First-principles data

amorphous In-Ga-Zn oxide (In:Ga:Zn = 1:1:2), Ga atom (bonded to 4 O; 3.34 Å from the defect) (the higher in shift of 2 such) at an O vacancy (charge +2; the missing O was bonded to 2 In and 1 Ga; nearest metals In at 2.3 Å, In at 2.3 Å, Ga at 3.2 Å, Ga at 3.3 Å and Ga at 3.3 Å) by r2SCAN meta-GGA (remark: not checked against measurements; a learned potential made the glass; includes a lasting rearrangement of the glass; without the cell's charged background, about 0.2 eV higher per unit of positive charge; with the core hole its sign may differ) => initial-state Ga 1s binding-energy shift (relative to its element's mean in the defect-free film) 0.49 eV, initial-state Ga 1s binding-energy shift (relative to the same atom without the defect) 0.47 eV
amorphous oxide with a metal composition of In:Ga:Zn = 3:2:1, Ga atom (with a share of the trapped electrons; neighbours O at 1.85, 1.90 and 1.95 Å; nearest metal Ga at 2.44 Å; 1.77 Å from the defect) at an O vacancy (charge 0; the missing O was bonded to 2 In and 2 Ga; nearest metals Ga at 1.7 Å, Ga at 1.8 Å, In at 2.0 Å, In at 2.4 Å and In at 3.5 Å) by r2SCAN meta-GGA (remark: not checked against measurements; a learned potential made the glass; includes a lasting rearrangement of the glass; with the core hole its sign may differ) => initial-state Ga 1s binding-energy shift (relative to its element's mean in the defect-free film) 0.50 eV, initial-state Ga 1s binding-energy shift (relative to the same atom without the defect) 0.25 eV
amorphous InGaZnO4 (cooled at 270 K/ps), Ga atom (bonded to 4 O; 3.79 Å from the defect) at an O vacancy (charge +2; the missing O was bonded to 1 In, 1 Ga and 1 Zn; nearest metals Zn at 1.9 Å, In at 2.2 Å, Zn at 2.5 Å, Ga at 3.1 Å and Zn at 3.4 Å) by r2SCAN meta-GGA (remark: not checked against measurements; a learned potential made the glass; includes a lasting rearrangement of the glass; without the cell's charged background, about 0.2 eV higher per unit of positive charge; with the core hole its sign may differ) => initial-state Ga 1s binding-energy shift (relative to its element's mean in the defect-free film) 0.11 eV, initial-state Ga 1s binding-energy shift (relative to the same atom without the defect) 0.05 eV
amorphous InGaO_x (In/Ga = 1/5), Ga atom (bonded to 4 O; to 5 O without the defect; 2.13 Å from the defect) at an O vacancy (charge +2; the missing O was bonded to 3 Ga; nearest metals Ga at 2.1 Å, Ga at 2.3 Å, Ga at 2.7 Å, Ga at 2.7 Å and Ga at 3.8 Å) by r2SCAN meta-GGA (remark: not checked against measurements; a learned potential made the glass; without the cell's charged background, about 0.2 eV higher per unit of positive charge; with the core hole its sign may differ) => initial-state Ga 1s binding-energy shift (relative to its element's mean in the defect-free film) 0.04 eV, initial-state Ga 1s binding-energy shift (relative to the same atom without the defect) 0.55 eV
amorphous In-Ga oxide (In:Ga = 3:1), Ga atom (bonded to 4 O; 3.02 Å from the defect) at an O vacancy holding two H (charge 0; as two H on metals; the missing O was bonded to 2 In and 2 Ga; nearest metals Ga at 1.8 Å, In at 2.3 Å, Ga at 2.5 Å, In at 2.6 Å and Ga at 3.5 Å) by r2SCAN meta-GGA (remark: not checked against measurements; a learned potential made the glass; with the core hole its sign may differ) => initial-state Ga 1s binding-energy shift (relative to its element's mean in the defect-free film) 0.02 eV, initial-state Ga 1s binding-energy shift (relative to the same atom without the defect) -0.25 eV
amorphous GaZnO_x (Ga/Zn = 1/1), Ga atom (bonded to 4 O; 3.37 Å from the defect) at interstitial H (charge +1; as a hydroxyl; nearest metals Ga at 2.3 Å, Ga at 2.3 Å, Zn at 2.4 Å, Ga at 2.7 Å and Zn at 3.0 Å) by r2SCAN meta-GGA (remark: not checked against measurements; a learned potential made the glass; includes a lasting rearrangement of the glass; without the cell's charged background, about 0.2 eV higher per unit of positive charge; with the core hole its sign may differ) => initial-state Ga 1s binding-energy shift (relative to its element's mean in the defect-free film) 0.13 eV, initial-state Ga 1s binding-energy shift (relative to the same atom without the defect) 0.03 eV
amorphous GaZnO_x (Ga/Zn = 1/2), Ga atom (bonded to 4 O; 3.04 Å from the defect) at interstitial H (charge +1; as a hydroxyl; nearest metals Zn at 2.3 Å, Zn at 2.5 Å, Ga at 2.6 Å, Zn at 2.8 Å and Zn at 2.9 Å) by r2SCAN meta-GGA (remark: not checked against measurements; a learned potential made the glass; without the cell's charged background, about 0.2 eV higher per unit of positive charge; with the core hole its sign may differ) => initial-state Ga 1s binding-energy shift (relative to its element's mean in the defect-free film) -0.37 eV, initial-state Ga 1s binding-energy shift (relative to the same atom without the defect) 0.18 eV
amorphous oxide with a metal composition of In:Ga:Zn = 2:3:1, Ga atom (bonded to 4 O; 3.86 Å from the defect) at an O vacancy holding one H (charge -1; as H on metal; the missing O was bonded to 1 In and 2 Ga; nearest metals In at 1.8 Å, Ga at 1.8 Å, Ga at 2.4 Å, Zn at 2.8 Å and In at 2.9 Å) by r2SCAN meta-GGA (remark: not checked against measurements; a learned potential made the glass; metals trap two of the electrons, and in HSE06 such forms are almost never as stable as charge +1; without the cell's charged background, about 0.2 eV higher per unit of positive charge; with the core hole its sign may differ) => initial-state Ga 1s binding-energy shift (relative to its element's mean in the defect-free film) 0.32 eV, initial-state Ga 1s binding-energy shift (relative to the same atom without the defect) 0.02 eV
amorphous GaZnO_x (Ga/Zn = 2/1), Ga atom (bonded to 5 O; 3.51 Å from the defect) at an O vacancy (charge +2; the missing O was bonded to 3 Ga; nearest metals Ga at 2.0 Å, Ga at 2.5 Å, Ga at 3.1 Å, Ga at 3.5 Å and Ga at 3.5 Å) by r2SCAN meta-GGA (remark: not checked against measurements; a learned potential made the glass; without the cell's charged background, about 0.2 eV higher per unit of positive charge; with the core hole its sign may differ) => initial-state Ga 1s binding-energy shift (relative to its element's mean in the defect-free film) -0.17 eV, initial-state Ga 1s binding-energy shift (relative to the same atom without the defect) 0.21 eV
amorphous oxide with a metal composition of In:Ga:Zn = 4:1:1, Ga atom (bonded to 4 O; 3.96 Å from the defect) at an O vacancy holding one H (charge -1; as H on metal; the missing O was bonded to 4 In; nearest metals In at 1.8 Å, In at 2.1 Å, In at 2.5 Å, In at 2.5 Å and Ga at 3.4 Å) by r2SCAN meta-GGA (remark: not checked against measurements; a learned potential made the glass; it may ionize in a larger cell; metals trap two of the electrons, and in HSE06 such forms are almost never as stable as charge +1; without the cell's charged background, about 0.2 eV higher per unit of positive charge; with the core hole its sign may differ) => initial-state Ga 1s binding-energy shift (relative to its element's mean in the defect-free film) -0.15 eV, initial-state Ga 1s binding-energy shift (relative to the same atom without the defect) -0.03 eV
amorphous oxide with a metal composition of In:Ga:Zn = 1:4:1, Ga atom (bonded to 5 O; 3.66 Å from the defect) at an O vacancy holding two H (charge 0; as two H on metals; the missing O was bonded to 3 Ga; nearest metals Ga at 2.1 Å, Ga at 2.3 Å, Ga at 2.9 Å, Zn at 3.0 Å and Ga at 3.2 Å) by r2SCAN meta-GGA (remark: not checked against measurements; a learned potential made the glass; includes a lasting rearrangement of the glass; with the core hole its sign may differ) => initial-state Ga 1s binding-energy shift (relative to its element's mean in the defect-free film) -0.14 eV, initial-state Ga 1s binding-energy shift (relative to the same atom without the defect) 0.09 eV
Ga2O3 in the amorphous phase, Ga atom (bonded to 5 O; 3.84 Å from the defect) at interstitial H (charge -1; as H on metal; nearest metals Ga at 1.6 Å, Ga at 2.5 Å, Ga at 3.0 Å, Ga at 3.2 Å and Ga at 3.3 Å) by r2SCAN meta-GGA (remark: not checked against measurements; a learned potential made the glass; usually not the lowest form at this charge; includes a lasting rearrangement of the glass; without the cell's charged background, about 0.2 eV higher per unit of positive charge; with the core hole its sign may differ) => initial-state Ga 1s binding-energy shift (relative to its element's mean in the defect-free film) -0.29 eV, initial-state Ga 1s binding-energy shift (relative to the same atom without the defect) -0.09 eV